The band of the umbrella of CH3 bonded to Si (one mode per cell) at the reacting site after the step SiH3CH3(g) → SiH2CH3* + H* (at neighbouring atoms of two dimers in one row (bare Si and bare Ge)) on (2×1) reconstruction of clean Si(001) (lateral cell size 2.4 nm²) was studied in PBEsol (remark: not checked against measurements; the product may have lower forms), where its infrared intensity (per cell, field normal to the surface) equals 1.8 km/mol.

The band of the bend of OH bonded to Si (mixed with the Si-O stretch of OH bonded to Si; motion of the slab's own bonds; one mode per cell) at the reacting site after the step O-H* + SiCl4 → O-SiCl3* + HCl on amorphous SiO2 with 4.1 OH/nm² (lateral cell size 1.5 nm²) was studied in rev-vdW-DF2 (remark: not checked against measurements; one small patch, and a learned potential made the glass; the product may have lower forms; less sure, as it couples to atoms that were held), where its infrared intensity (per cell, field normal to the surface) equals 3.9 km/mol.